Calculated properties

Compound; Symmetry; Case; Theory; Remark; Result
MgCd2S3; I-4m2; +0.5% uniaxial strain along [001]; PET-OMAD-S (machine-learned potential); -; "directionally averaged lattice thermal conductivity κ_L at room temperature 9.024 W/(m K); κ_L perpendicular to c at room temperature 9.693 W/(m K); isotopically pure lattice thermal conductivity κ_pure at room temperature, averaged over x, y and z 9.274 W/(m K)"
Ta6CuSn; Pm-3; -; MS-PBEl; doubtful: the average over energy may be far from the value at the Fermi level itself, and can even change the other way; density of electronic states g(E) within roughly 0.2 eV on either side of the Fermi level 1.306 states/eV per atom
Ti2C (dititanium carbide); P-3m1; -; r2SCAN meta-GGA; -; "cell parameter a 3.059 Å; cell parameter along the c axis 4.917 Å; ρ 4.490 g/cm3; mean nearest-neighbour (NN) spacing 2.112 Å; Ti–neighbour distance averaged over the 3 closest atoms 2.112 Å"
Hf3CuAl3Si2; P-62m; -; TPSS; -; density of electronic states g(E) within roughly 0.2 eV on either side of the Fermi level 0.344 states/eV per atom